DD-PBE0 on HSE06 geometries run on 3C-SiC, Al–C complex (Al_Si–C_Si), 3C polytype, charge 0, spin 1/2, about Cs symmetry, nucleus: Si with 4 C at 1.88 to 1.93 Å, 3.31 Å from the atom with the most spin, mean of 2 alike finished: Voronoi atomic spin population ρ = -0.001 electrons
HISS run on N-decorated O vacancy near the interface of amorphous HfO₂ on amorphous SiO₂, 5.5 Å from interface 1 on the amorphous HfO₂ side (remark: one site in one model; a lower structure may be missing; not checked against measurements) finished: passivation reaction energy referenced to N₂ molecules, with the Fermi level at mid-gap of amorphous HfO₂ (negative = exothermic) = 1.54 eV, reaction energy for passivating the defect with NH₃ and liberating 3/2 H₂, Fermi level at the middle of the amorphous HfO₂ band gap (exothermic negative) = 2.77 eV